DFT results

Within r2SCAN meta-GGA, the 99Ru Mössbauer spectrum of Y4RuAg3 (P4/mmm) is found to have a Ru Mössbauer isomer shift with respect to ruthenium metal of -0.13 mm/s, a signed quadrupole coupling constant (QCC) of Ru of 0.18 mm/s, a V<sub>zz</sub>(Ru) of 2.37 ×10²¹ V/m² and an asymmetry parameter of the electric field gradient at Ru of 0.00.